Relaxed structures from a DFT study of Nb at the (11-21)[1-100] symmetric tilt grain boundary in hcp Ru

They can include metastable forms and reference structures, such as a clean host or a free molecule. Learned potentials proposed many of the starting structures, and made any amorphous part.

A periodic cell (NbRu159), relaxed in r2SCAN with the first 28 atoms held:
160
Lattice="9.3673 0 0 -4.6836 8.9433 0 0 0 25.8807" pbc="T T T"
Ru 2.342 2.517 0
Ru 7.025 2.517 0
Ru 0 6.989 0
Ru 4.684 6.989 0
Ru 1.033 0.376 0.723
Ru 5.717 0.376 0.723
Ru -1.309 4.848 0.723
Ru 3.375 4.848 0.723
Ru 0.158 2.822 1.337
Ru 4.842 2.822 1.337
Ru -2.184 7.294 1.337
Ru 2.5 7.294 1.337
Ru 3.35 0.806 1.944
Ru 8.034 0.806 1.944
Ru 1.008 5.278 1.944
Ru 5.692 5.278 1.944
Ru 1.333 0.806 23.937
Ru 6.017 0.806 23.937
Ru -1.008 5.278 23.937
Ru 3.675 5.278 23.937
Ru -0.158 2.822 24.543
Ru 4.526 2.822 24.543
Ru -2.5 7.294 24.543
Ru 2.184 7.294 24.543
Ru 3.65 0.376 25.157
Ru 8.334 0.376 25.157
Ru 1.309 4.848 25.157
Ru 5.992 4.848 25.157
Ru 2.498 3.228 2.606
Ru 7.182 3.228 2.604
Ru 0.156 7.701 2.605
Ru 4.839 7.701 2.605
Ru 0.973 1.203 3.248
Ru 5.657 1.203 3.247
Ru -1.37 5.675 3.247
Ru 3.314 5.674 3.246
Ru 0.191 3.656 3.884
Ru 4.874 3.657 3.884
Ru -2.15 8.13 3.888
Ru 2.533 8.127 3.883
Ru 3.313 1.627 4.533
Ru 7.994 1.627 4.535
Ru 0.97 6.097 4.536
Ru 5.654 6.097 4.537
Ru 2.529 4.069 5.184
Ru 7.213 4.069 5.186
Ru 0.187 8.54 5.183
Ru 4.869 8.542 5.184
Ru 0.973 2.038 5.831
Ru 5.657 2.039 5.832
Ru -1.368 6.507 5.827
Ru 3.315 6.511 5.828
Ru 2.53 0.004 6.457
Ru 7.211 0.005 6.461
Ru 0.187 4.476 6.467
Ru 4.87 4.479 6.465
Ru 3.318 2.449 7.103
Ru 8.001 2.443 7.102
Ru 0.975 6.912 7.104
Ru 5.657 6.918 7.1
Ru -2.149 4.881 7.747
Ru 0.19 0.416 7.754
Ru 4.879 0.414 7.751
Ru 2.529 4.889 7.751
Ru 0.976 2.854 8.412
Ru 5.655 2.862 8.392
Ru -1.37 7.326 8.395
Ru 3.312 7.325 8.399
Ru 2.533 0.821 9.028
Ru 7.211 0.816 9.05
Ru 0.196 5.304 9.039
Ru 4.882 5.314 9.045
Ru -1.353 3.277 9.692
Ru 3.334 3.288 9.69
Ru 0.974 7.739 9.691
Ru -3.699 7.758 9.685
Ru 0.157 1.236 10.323
Ru 4.888 1.243 10.309
Ru -2.192 5.715 10.323
Ru 2.508 5.709 10.338
Ru 0.979 3.691 10.98
Ru 5.69 3.66 10.991
Ru -1.336 8.131 10.982
Ru 3.342 8.137 10.998
Nb 2.483 1.665 11.644
Ru 7.186 1.657 11.601
Ru 0.153 6.126 11.6
Ru 4.879 6.158 11.564
Ru -1.308 4.109 12.229
Ru 1.031 8.576 12.213
Ru 3.471 4.186 12.265
Ru -3.663 8.559 12.256
Ru 4.696 1.961 12.944
Ru -2.34 6.431 12.941
Ru -0.098 1.965 13.008
Ru 2.274 6.44 12.98
Ru 1.319 4.059 13.641
Ru 5.974 4.1 13.656
Ru -1.034 8.557 13.663
Ru 3.614 8.555 13.67
Ru 2.159 1.616 14.308
Ru 6.873 1.643 14.293
Ru -0.145 6.102 14.27
Ru 4.502 6.1 14.265
Ru 3.666 3.645 14.886
Ru -1 3.662 14.907
Ru -3.362 8.115 14.894
Ru 1.321 8.13 14.905
Ru 2.174 5.699 15.546
Ru -0.171 1.229 15.553
Ru 4.508 1.23 15.559
Ru -2.516 5.701 15.553
Ru 1.357 3.264 16.195
Ru 6.046 3.257 16.193
Ru -0.985 7.724 16.189
Ru 3.702 7.724 16.192
Ru 2.144 0.801 16.844
Ru 6.825 0.808 16.843
Ru -0.198 5.28 16.836
Ru 4.486 5.273 16.825
Ru -0.975 2.839 17.486
Ru 3.708 2.837 17.49
Ru -3.321 7.308 17.486
Ru 1.368 7.307 17.483
Ru -0.195 0.394 18.139
Ru 4.493 0.395 18.133
Ru -2.535 4.87 18.132
Ru 2.15 4.867 18.136
Ru 1.364 2.429 18.78
Ru 6.048 2.431 18.779
Ru -0.977 6.901 18.777
Ru 3.706 6.899 18.777
Ru -0.189 4.463 19.414
Ru 4.496 4.463 19.413
Ru -2.531 8.935 19.413
Ru 2.153 8.933 19.416
Ru 3.707 2.028 20.049
Ru -3.318 6.499 20.05
Ru -0.977 2.028 20.052
Ru 1.364 6.499 20.051
Ru 2.152 4.059 20.695
Ru 6.835 4.059 20.696
Ru -0.191 8.53 20.696
Ru 4.494 8.53 20.695
Ru 1.371 1.617 21.345
Ru 6.054 1.617 21.345
Ru -0.971 6.09 21.345
Ru 3.713 6.09 21.344
Ru -0.192 3.649 21.997
Ru 4.492 3.649 21.996
Ru -2.533 8.12 21.997
Ru 2.15 8.12 21.997
Ru 3.709 1.198 22.635
Ru 8.392 1.197 22.635
Ru 1.367 5.669 22.635
Ru 6.05 5.669 22.634
Ru 2.184 3.224 23.275
Ru 6.867 3.225 23.275
Ru -0.158 7.696 23.274
Ru 4.525 7.696 23.274

A periodic cell (NbRu159), relaxed in r2SCAN with the first 28 atoms held:
160
Lattice="9.3673 0 0 -4.6836 8.9433 0 0 0 25.8807" pbc="T T T"
Ru 2.342 2.517 0
Ru 7.025 2.517 0
Ru 0 6.989 0
Ru 4.684 6.989 0
Ru 1.033 0.376 0.723
Ru 5.717 0.376 0.723
Ru -1.309 4.848 0.723
Ru 3.375 4.848 0.723
Ru 0.158 2.822 1.337
Ru 4.842 2.822 1.337
Ru -2.184 7.294 1.337
Ru 2.5 7.294 1.337
Ru 3.35 0.806 1.944
Ru 8.034 0.806 1.944
Ru 1.008 5.278 1.944
Ru 5.692 5.278 1.944
Ru 1.333 0.806 23.937
Ru 6.017 0.806 23.937
Ru -1.008 5.278 23.937
Ru 3.675 5.278 23.937
Ru -0.158 2.822 24.543
Ru 4.526 2.822 24.543
Ru -2.5 7.294 24.543
Ru 2.184 7.294 24.543
Ru 3.65 0.376 25.157
Ru 8.334 0.376 25.157
Ru 1.309 4.848 25.157
Ru 5.992 4.848 25.157
Ru 2.494 3.222 2.604
Ru 7.179 3.223 2.606
Ru 0.153 7.694 2.605
Ru 4.836 7.694 2.605
Ru 0.969 1.194 3.247
Ru 5.653 1.194 3.248
Ru -1.373 5.664 3.248
Ru 3.311 5.664 3.246
Ru 0.184 3.645 3.885
Ru 4.868 3.646 3.883
Ru -2.157 8.116 3.883
Ru 2.527 8.117 3.883
Ru 3.304 1.611 4.535
Ru 7.988 1.613 4.539
Ru 0.963 6.083 4.536
Ru 5.647 6.084 4.536
Ru 2.522 4.051 5.184
Ru 7.204 4.051 5.183
Ru 0.179 8.521 5.184
Ru 4.863 8.522 5.187
Ru 0.967 2.019 5.827
Ru 5.648 2.018 5.826
Ru -1.377 6.489 5.828
Ru 3.306 6.49 5.83
Ru 0.177 4.455 6.466
Ru 4.859 4.455 6.468
Ru -2.167 8.927 6.464
Ru 2.517 8.924 6.463
Ru 3.304 2.417 7.098
Ru 7.986 2.416 7.098
Ru 0.963 6.889 7.102
Ru 5.647 6.89 7.102
Ru 0.18 0.386 7.743
Ru 4.86 0.381 7.748
Ru -2.165 4.862 7.749
Ru 2.52 4.856 7.748
Ru 0.959 2.827 8.399
Ru 5.641 2.824 8.397
Ru -1.381 7.301 8.4
Ru 3.302 7.294 8.395
Ru 2.522 0.792 9.048
Ru 7.206 0.787 9.046
Ru 4.867 5.268 9.042
Ru 0.176 5.264 9.057
Ru -1.381 3.228 9.664
Ru 3.315 3.231 9.693
Ru -3.725 7.72 9.687
Ru 0.962 7.719 9.676
Ru 0.146 1.22 10.327
Ru 4.843 1.201 10.322
Ru -2.196 5.686 10.335
Ru 2.489 5.69 10.326
Ru 0.999 3.628 10.973
Ru 5.631 3.615 10.962
Ru -1.351 8.097 10.999
Ru 3.35 8.094 10.99
Ru 2.486 1.608 11.618
Ru 7.185 1.6 11.606
Ru 0.185 6.116 11.584
Ru 4.845 6.061 11.608
Ru 3.357 4.071 12.219
Ru -3.693 8.545 12.185
Ru 1.027 8.546 12.218
Nb -1.28 4.074 12.281
Ru 0.077 1.928 12.928
Ru 4.687 1.949 12.924
Ru 2.356 6.43 12.941
Ru -2.387 6.486 12.972
Ru 5.92 4.133 13.624
Ru 1.341 4.112 13.688
Ru -1.014 8.584 13.674
Ru 3.63 8.601 13.653
Ru 2.218 1.673 14.301
Ru 6.87 1.7 14.277
Ru -0.16 6.122 14.277
Ru 4.541 6.181 14.293
Ru -0.985 3.683 14.933
Ru 3.683 3.695 14.911
Ru -3.337 8.171 14.899
Ru 1.336 8.163 14.883
Ru -2.494 5.736 15.538
Ru -0.15 1.26 15.556
Ru 4.544 1.264 15.558
Ru 2.179 5.744 15.559
Ru 1.37 3.293 16.192
Ru 6.055 3.295 16.194
Ru -0.967 7.767 16.192
Ru 3.714 7.77 16.198
Ru 2.16 0.84 16.836
Ru 6.844 0.841 16.827
Ru -0.181 5.32 16.839
Ru 4.498 5.312 16.834
Ru -0.962 2.866 17.493
Ru 3.725 2.869 17.491
Ru -3.302 7.336 17.478
Ru 1.38 7.342 17.484
Ru -0.178 0.422 18.136
Ru 4.503 0.423 18.135
Ru -2.524 4.895 18.137
Ru 2.161 4.896 18.135
Ru 1.377 2.454 18.784
Ru 6.059 2.454 18.777
Ru -0.967 6.925 18.78
Ru 3.719 6.927 18.78
Ru 2.164 0.011 19.416
Ru 6.848 0.013 19.415
Ru -0.177 4.485 19.419
Ru 4.505 4.485 19.416
Ru -0.967 2.047 20.05
Ru 1.374 6.519 20.05
Ru 3.716 2.047 20.052
Ru -3.31 6.519 20.05
Ru 2.16 4.077 20.696
Ru 6.843 4.076 20.694
Ru -0.182 8.547 20.695
Ru 4.501 8.547 20.695
Ru 1.378 1.633 21.344
Ru 6.061 1.633 21.345
Ru -0.965 6.104 21.345
Ru 3.719 6.104 21.345
Ru -0.188 3.66 21.997
Ru 4.496 3.66 21.997
Ru -2.53 8.132 21.997
Ru 2.155 8.132 21.996
Ru 3.713 1.206 22.635
Ru 8.397 1.206 22.635
Ru 1.372 5.678 22.635
Ru 6.055 5.677 22.634
Ru 2.185 3.23 23.276
Ru 6.869 3.23 23.276
Ru -0.157 7.701 23.276
Ru 4.527 7.701 23.276

A periodic cell (NbRu159), relaxed in r2SCAN with the first 28 atoms held:
160
Lattice="9.3673 0 0 -4.6836 8.9433 0 0 0 25.8807" pbc="T T T"
Ru 2.342 2.517 0
Ru 7.025 2.517 0
Ru 0 6.989 0
Ru 4.684 6.989 0
Ru 1.033 0.376 0.723
Ru 5.717 0.376 0.723
Ru -1.309 4.848 0.723
Ru 3.375 4.848 0.723
Ru 0.158 2.822 1.337
Ru 4.842 2.822 1.337
Ru -2.184 7.294 1.337
Ru 2.5 7.294 1.337
Ru 3.35 0.806 1.944
Ru 8.034 0.806 1.944
Ru 1.008 5.278 1.944
Ru 5.692 5.278 1.944
Ru 1.333 0.806 23.937
Ru 6.017 0.806 23.937
Ru -1.008 5.278 23.937
Ru 3.675 5.278 23.937
Ru -0.158 2.822 24.543
Ru 4.526 2.822 24.543
Ru -2.5 7.294 24.543
Ru 2.184 7.294 24.543
Ru 3.65 0.376 25.157
Ru 8.334 0.376 25.157
Ru 1.309 4.848 25.157
Ru 5.992 4.848 25.157
Ru 2.498 3.227 2.605
Ru 7.181 3.227 2.605
Ru 0.156 7.699 2.604
Ru 4.839 7.698 2.603
Ru 0.972 1.2 3.245
Ru 5.657 1.199 3.245
Ru -1.369 5.671 3.246
Ru 3.315 5.671 3.245
Ru 0.191 3.653 3.883
Ru 4.875 3.653 3.882
Ru -2.151 8.125 3.884
Ru 2.533 8.126 3.883
Ru 3.313 1.623 4.535
Ru 7.996 1.623 4.536
Ru 0.97 6.093 4.534
Ru 5.654 6.093 4.535
Ru 2.53 4.064 5.185
Ru 7.214 4.064 5.186
Ru 0.189 8.535 5.183
Ru 4.873 8.536 5.187
Ru 0.975 2.032 5.825
Ru 5.658 2.033 5.828
Ru -1.368 6.503 5.83
Ru 3.317 6.504 5.83
Ru 7.211 0 6.465
Ru 0.185 4.47 6.463
Ru 4.87 4.47 6.465
Ru -2.155 8.942 6.46
Ru 3.318 2.436 7.103
Ru 8.001 2.435 7.102
Ru 0.976 6.909 7.098
Ru 5.661 6.905 7.099
Ru 0.197 0.402 7.74
Ru 4.879 0.403 7.741
Ru 2.534 4.878 7.744
Ru -2.148 4.874 7.751
Ru 5.66 2.846 8.395
Ru 0.974 2.855 8.392
Ru -1.365 7.317 8.395
Ru 3.317 7.32 8.394
Ru 7.222 0.816 9.048
Ru 0.192 5.295 9.043
Ru 4.88 5.286 9.045
Ru 2.54 0.813 9.053
Ru -1.361 3.263 9.703
Ru 3.319 3.273 9.681
Ru -3.705 7.733 9.686
Ru 0.983 7.735 9.685
Ru 0.177 1.231 10.291
Ru 4.849 1.235 10.32
Ru -2.175 5.721 10.316
Ru 2.508 5.724 10.326
Ru 1.018 3.661 10.977
Ru 5.697 3.667 10.988
Ru -1.32 8.12 10.993
Ru 3.366 8.144 10.995
Ru 2.553 1.639 11.561
Ru 7.177 1.631 11.613
Ru 0.186 6.104 11.602
Ru 4.838 6.114 11.6
Ru -1.335 4.134 12.198
Ru 3.372 4.088 12.212
Ru -3.626 8.565 12.22
Ru 1.034 8.554 12.226
Nb -0.002 1.977 12.94
Ru 4.682 1.956 12.94
Ru 2.376 6.434 12.911
Ru -2.376 6.434 12.966
Ru 1.328 4.137 13.682
Ru 5.989 4.091 13.667
Ru -1.04 8.556 13.654
Ru 3.62 8.566 13.66
Ru 2.186 1.633 14.267
Ru 6.81 1.641 14.319
Ru -0.191 6.107 14.28
Ru 4.524 6.117 14.283
Ru -1.021 3.663 14.904
Ru 3.666 3.669 14.893
Ru -3.369 8.147 14.886
Ru 1.317 8.121 14.888
Ru -0.18 1.232 15.59
Ru 4.516 1.235 15.56
Ru -2.51 5.725 15.554
Ru 2.173 5.721 15.564
Ru 1.358 3.265 16.177
Ru 6.046 3.276 16.2
Ru -0.986 7.738 16.197
Ru 3.703 7.735 16.196
Ru 2.142 0.817 16.832
Ru 6.824 0.814 16.827
Ru -0.195 5.296 16.837
Ru 4.484 5.287 16.835
Ru 3.705 2.846 17.485
Ru -0.978 2.856 17.489
Ru -3.32 7.321 17.486
Ru 1.363 7.318 17.485
Ru -0.198 0.403 18.141
Ru 4.486 0.404 18.14
Ru -2.536 4.879 18.137
Ru 2.147 4.875 18.129
Ru 1.364 2.438 18.778
Ru 6.047 2.438 18.777
Ru -0.979 6.911 18.782
Ru 3.704 6.907 18.782
Ru 2.154 0 19.415
Ru -0.188 4.47 19.418
Ru 4.495 4.469 19.415
Ru 2.153 8.941 19.419
Ru -0.978 2.034 20.055
Ru 3.706 2.035 20.052
Ru -3.32 6.506 20.05
Ru 1.364 6.505 20.05
Ru 2.151 4.064 20.695
Ru 6.834 4.065 20.695
Ru -0.191 8.536 20.698
Ru 4.492 8.537 20.694
Ru 1.37 1.624 21.344
Ru 6.053 1.624 21.346
Ru -0.972 6.094 21.346
Ru 3.712 6.094 21.345
Ru -0.192 3.653 21.997
Ru 4.491 3.652 21.997
Ru -2.535 8.125 21.996
Ru 2.149 8.125 21.996
Ru 3.708 1.2 22.636
Ru 8.393 1.201 22.635
Ru 1.367 5.672 22.635
Ru 6.051 5.672 22.636
Ru 2.183 3.227 23.276
Ru 6.867 3.227 23.276
Ru -0.159 7.698 23.276
Ru 4.525 7.697 23.277

A periodic cell (NbRu159), relaxed in r2SCAN with the first 28 atoms held:
160
Lattice="9.3673 0 0 -4.6836 8.9433 0 0 0 25.8807" pbc="T T T"
Ru 2.342 2.517 0
Ru 7.025 2.517 0
Ru 0 6.989 0
Ru 4.684 6.989 0
Ru 1.033 0.376 0.723
Ru 5.717 0.376 0.723
Ru -1.309 4.848 0.723
Ru 3.375 4.848 0.723
Ru 0.158 2.822 1.337
Ru 4.842 2.822 1.337
Ru -2.184 7.294 1.337
Ru 2.5 7.294 1.337
Ru 3.35 0.806 1.944
Ru 8.034 0.806 1.944
Ru 1.008 5.278 1.944
Ru 5.692 5.278 1.944
Ru 1.333 0.806 23.937
Ru 6.017 0.806 23.937
Ru -1.008 5.278 23.937
Ru 3.675 5.278 23.937
Ru -0.158 2.822 24.543
Ru 4.526 2.822 24.543
Ru -2.5 7.294 24.543
Ru 2.184 7.294 24.543
Ru 3.65 0.376 25.157
Ru 8.334 0.376 25.157
Ru 1.309 4.848 25.157
Ru 5.992 4.848 25.157
Ru 2.497 3.232 2.605
Ru 7.18 3.232 2.604
Ru 0.155 7.703 2.604
Ru 4.839 7.704 2.605
Ru 5.654 1.206 3.245
Ru -1.371 5.679 3.247
Ru 3.312 5.677 3.248
Ru 0.969 1.209 3.251
Ru 0.187 3.663 3.879
Ru 4.873 3.663 3.883
Ru -2.154 8.134 3.886
Ru 2.53 8.133 3.884
Ru 3.31 1.635 4.535
Ru 7.992 1.633 4.534
Ru 0.967 6.105 4.533
Ru 5.651 6.105 4.537
Ru 2.527 4.078 5.189
Ru 7.211 4.079 5.189
Ru 4.867 8.546 5.182
Ru 0.185 8.551 5.183
Ru 0.968 2.044 5.818
Ru 5.655 2.046 5.825
Ru -1.372 6.524 5.83
Ru 3.312 6.519 5.834
Ru 2.524 0.021 6.464
Ru 7.209 0.015 6.469
Ru 0.181 4.492 6.463
Ru 4.865 4.487 6.463
Ru 3.314 2.46 7.11
Ru 7.992 2.458 7.107
Ru 0.976 6.934 7.098
Ru 5.652 6.925 7.099
Ru 0.187 0.427 7.745
Ru 4.872 0.423 7.749
Ru -2.155 4.905 7.744
Ru 2.527 4.897 7.764
Ru 0.975 2.867 8.38
Ru 5.656 2.861 8.394
Ru 3.309 7.345 8.396
Ru -1.381 7.358 8.398
Ru 0.181 5.331 9.033
Ru 4.871 5.313 9.05
Ru 2.53 0.849 9.056
Ru 7.217 0.834 9.054
Ru -1.393 3.295 9.675
Ru 3.332 3.288 9.686
Ru -3.697 7.768 9.677
Ru 0.975 7.755 9.692
Ru 0.152 1.25 10.318
Ru 4.845 1.264 10.33
Ru -2.186 5.736 10.339
Ru 2.519 5.752 10.337
Nb 1.008 3.686 11.005
Ru 5.694 3.69 10.993
Ru -1.352 8.179 10.978
Ru 3.346 8.163 11.007
Ru 2.523 1.663 11.626
Ru 7.202 1.687 11.584
Ru 0.113 6.201 11.604
Ru 4.862 6.173 11.576
Ru -1.293 4.118 12.245
Ru -3.643 8.597 12.223
Ru 1.069 8.614 12.234
Ru 3.503 4.166 12.309
Ru -0.049 1.923 12.987
Ru 4.669 1.946 12.969
Ru -2.367 6.434 12.96
Ru 2.277 6.424 12.964
Ru 1.323 4.059 13.682
Ru 5.969 4.063 13.66
Ru -1.019 8.539 13.669
Ru 3.642 8.521 13.667
Ru 2.179 1.607 14.279
Ru 6.871 1.613 14.276
Ru -0.158 6.075 14.266
Ru 4.507 6.076 14.269
Ru -0.996 3.631 14.899
Ru 3.671 3.632 14.896
Ru -3.351 8.1 14.891
Ru 1.326 8.104 14.896
Ru -2.512 5.68 15.547
Ru -0.163 1.206 15.56
Ru 4.519 1.211 15.561
Ru 2.179 5.692 15.559
Ru 1.365 3.234 16.203
Ru 6.056 3.235 16.198
Ru -0.976 7.706 16.186
Ru 3.711 7.705 16.193
Ru 2.152 0.79 16.835
Ru 6.835 0.789 16.834
Ru -0.193 5.262 16.837
Ru 4.493 5.257 16.832
Ru -0.974 2.823 17.486
Ru 3.714 2.82 17.495
Ru -3.312 7.294 17.482
Ru 1.371 7.293 17.486
Ru -0.187 0.38 18.134
Ru 4.496 0.38 18.134
Ru -2.529 4.855 18.134
Ru 2.155 4.854 18.138
Ru 1.37 2.417 18.777
Ru 6.054 2.416 18.777
Ru -0.973 6.889 18.777
Ru 3.712 6.888 18.778
Ru -0.184 4.452 19.412
Ru 4.5 4.452 19.414
Ru -2.526 8.922 19.414
Ru 2.159 8.923 19.414
Ru -3.314 6.489 20.05
Ru -0.972 2.017 20.052
Ru 3.711 2.017 20.051
Ru 1.369 6.489 20.052
Ru 2.155 4.049 20.696
Ru 6.839 4.05 20.696
Ru -0.187 8.521 20.695
Ru 4.497 8.521 20.696
Ru 1.374 1.609 21.346
Ru 6.058 1.61 21.345
Ru -0.968 6.082 21.344
Ru 3.716 6.083 21.345
Ru -0.189 3.643 21.997
Ru 4.495 3.643 21.997
Ru -2.53 8.114 21.996
Ru 2.152 8.114 21.997
Ru 3.711 1.193 22.634
Ru 8.394 1.193 22.634
Ru 1.369 5.664 22.634
Ru 6.052 5.665 22.634
Ru 2.185 3.222 23.275
Ru 6.869 3.222 23.274
Ru -0.156 7.693 23.274
Ru 4.527 7.693 23.274

A periodic cell (NbRu159), relaxed in r2SCAN with the first 28 atoms held:
160
Lattice="9.3673 0 0 -4.6836 8.9433 0 0 0 25.8807" pbc="T T T"
Ru 2.342 2.517 0
Ru 7.025 2.517 0
Ru 0 6.989 0
Ru 4.684 6.989 0
Ru 1.033 0.376 0.723
Ru 5.717 0.376 0.723
Ru -1.309 4.848 0.723
Ru 3.375 4.848 0.723
Ru 0.158 2.822 1.337
Ru 4.842 2.822 1.337
Ru -2.184 7.294 1.337
Ru 2.5 7.294 1.337
Ru 3.35 0.806 1.944
Ru 8.034 0.806 1.944
Ru 1.008 5.278 1.944
Ru 5.692 5.278 1.944
Ru 1.333 0.806 23.937
Ru 6.017 0.806 23.937
Ru -1.008 5.278 23.937
Ru 3.675 5.278 23.937
Ru -0.158 2.822 24.543
Ru 4.526 2.822 24.543
Ru -2.5 7.294 24.543
Ru 2.184 7.294 24.543
Ru 3.65 0.376 25.157
Ru 8.334 0.376 25.157
Ru 1.309 4.848 25.157
Ru 5.992 4.848 25.157
Ru 2.497 3.229 2.605
Ru 7.182 3.227 2.605
Ru 0.156 7.7 2.604
Ru 4.84 7.701 2.609
Ru 0.973 1.202 3.242
Ru 5.655 1.202 3.245
Ru -1.37 5.673 3.246
Ru 3.314 5.673 3.248
Ru 0.188 3.655 3.881
Ru 4.872 3.656 3.884
Ru -2.153 8.128 3.883
Ru 2.529 8.128 3.881
Ru 3.309 1.627 4.538
Ru 7.992 1.626 4.537
Ru 0.967 6.099 4.533
Ru 5.652 6.094 4.532
Ru 2.527 4.071 5.185
Ru 7.211 4.068 5.188
Ru 0.185 8.538 5.182
Ru 4.872 8.537 5.176
Ru 0.972 2.041 5.828
Ru 5.656 2.038 5.827
Ru -1.372 6.507 5.833
Ru 3.313 6.513 5.83
Ru 2.529 0.006 6.468
Ru 7.206 0.008 6.47
Ru 0.176 4.485 6.461
Ru 4.867 4.475 6.462
Ru 3.312 2.447 7.1
Ru 7.999 2.441 7.112
Ru 0.972 6.911 7.103
Ru 5.654 6.914 7.101
Ru 0.178 0.405 7.731
Ru 4.872 0.403 7.742
Ru -2.154 4.886 7.74
Ru 2.536 4.896 7.751
Ru 0.976 2.87 8.383
Ru 5.65 2.856 8.397
Ru -1.374 7.319 8.399
Ru 3.311 7.33 8.405
Ru 2.555 0.822 9.041
Ru 7.204 0.818 9.034
Ru 0.194 5.284 9.059
Ru 4.866 5.29 9.051
Ru -1.383 3.291 9.689
Ru 3.311 3.277 9.696
Ru -3.699 7.725 9.68
Ru 0.977 7.746 9.695
Ru 4.834 1.254 10.332
Ru -2.184 5.725 10.34
Ru 2.512 5.72 10.323
Nb 0.178 1.245 10.357
Ru 1.021 3.702 11.018
Ru 5.684 3.68 10.992
Ru 3.324 8.12 11.008
Ru -1.341 8.152 10.982
Ru 2.542 1.654 11.605
Ru 7.128 1.677 11.632
Ru 0.14 6.145 11.604
Ru 4.853 6.148 11.6
Ru -1.3 4.101 12.216
Ru 3.392 4.118 12.235
Ru 1.034 8.57 12.232
Ru -3.611 8.566 12.276
Ru 4.708 1.96 12.942
Ru -2.32 6.404 12.936
Ru -0.076 1.966 13.015
Ru 2.307 6.424 12.966
Ru 1.303 4.078 13.666
Ru 5.997 4.095 13.671
Ru 3.643 8.549 13.667
Ru -1.05 8.564 13.659
Ru 2.151 1.621 14.273
Ru 6.88 1.643 14.281
Ru -0.153 6.112 14.284
Ru 4.509 6.1 14.28
Ru 3.668 3.64 14.884
Ru -1.012 3.664 14.909
Ru -3.355 8.116 14.905
Ru 1.332 8.13 14.898
Ru 2.184 5.699 15.548
Ru -0.161 1.226 15.567
Ru 4.508 1.229 15.561
Ru -2.506 5.701 15.562
Ru 1.366 3.26 16.196
Ru 6.046 3.256 16.191
Ru -0.978 7.729 16.191
Ru 3.703 7.729 16.195
Ru 2.154 0.807 16.832
Ru 6.828 0.807 16.839
Ru -0.192 5.281 16.839
Ru 4.49 5.277 16.83
Ru -0.972 2.839 17.487
Ru 3.711 2.84 17.487
Ru -3.315 7.311 17.488
Ru 1.371 7.309 17.484
Ru -0.192 0.397 18.138
Ru 4.494 0.397 18.133
Ru -2.531 4.869 18.134
Ru 2.153 4.868 18.136
Ru 1.368 2.429 18.778
Ru 6.051 2.432 18.78
Ru -0.975 6.903 18.78
Ru 3.71 6.901 18.779
Ru -0.185 4.463 19.416
Ru 4.498 4.463 19.415
Ru -2.528 8.935 19.417
Ru 2.157 8.935 19.414
Ru -0.974 2.028 20.053
Ru 3.71 2.028 20.051
Ru -3.316 6.499 20.052
Ru 1.368 6.5 20.051
Ru 2.154 4.059 20.695
Ru 6.838 4.059 20.696
Ru -0.188 8.532 20.696
Ru 4.496 8.53 20.696
Ru 1.372 1.619 21.346
Ru 6.056 1.618 21.345
Ru -0.969 6.09 21.345
Ru 3.714 6.09 21.345
Ru -0.191 3.65 21.997
Ru 4.493 3.649 21.996
Ru -2.532 8.121 21.996
Ru 2.151 8.121 21.996
Ru 3.71 1.198 22.635
Ru 8.394 1.197 22.635
Ru 1.368 5.669 22.635
Ru 6.052 5.67 22.635
Ru 2.184 3.225 23.275
Ru 6.868 3.224 23.276
Ru -0.158 7.696 23.275
Ru 4.526 7.696 23.276
